Simulation summary

DFT (r2SCAN) gives Ba1 Mg6 Si2 (P4/mmm) a L* of 84, a redness (a*) of -1, a color parameter b* of -2 and a C* value in CIELAB color space of 2.